Task: estimate the r²SCAN ΔSCF result for an In atom (with a share of the trapped electrons; neighbours O at 2.14, 2.16, 2.21 and 2.62 Å; nearest metal Zn at 2.65 Å; 3.39 Å from the defect) at interstitial H (charge -1; as a hydroxyl; nearest metals Zn at 2.4 Å, Zn at 2.6 Å, In at 2.7 Å, In at 2.8 Å and In at 2.8 Å) in non-crystalline In-Zn oxide of metal composition In:Zn = 2:1 (remark: not checked against measurements; a learned potential made the glass; it may ionize in a larger cell; metals trap two of the electrons, and in HSE06 such forms are almost never as stable as charge +1; without the cell's charged background, about 0.2 eV higher per unit of positive charge).
Answer: In 3d core-level shift (CLS) from the mean In binding energy in the pristine film -0.45 eV